Compound, Symmetry, lab value, Method, Remark, Theoretical band gap Eg [eV]
monoclinic RaNb2O6, "P21/c, #14", -, HSE06, -, 4.11
Ca4Mn3AlO10, Pm, -, r2SCAN+U, -, 0.38
hexagonal SmPO4, "P6422, #181", -, HSE06, 4f levels left out, 7.12
In3IBr2, I4/mmm, -, HSE06, -, 1.26
Pd2S3, Pmmn, -, HSE06, -, 1.07
Ag2MgGeS4, I-4, -, GW (G₀W₀@r2SCAN), -, 2.64
Rb3YU2Te6, C2/m, -, HSE06, -, 1.29
SrSnO3, Imma, "SrSnO3 (Pnma): optical gap 3.88 eV (298 K, direct allowed, undoped sample, UV-visible absorption)", HSE06, -, 3.47
tetragonal BaNiPdSb2, "I-4m2, #119", -, HSE06, -, 0.00
monoclinic BaGeSiS4, "P21/m, #11", -, HSE06, -, 3.40
tetragonal ordered Mg0.5Zn0.5Pd, "P4/mmm, #123", -, r²SCAN, -, 0.00
KAsSeO6, P312, -, HSE06, -, 4.84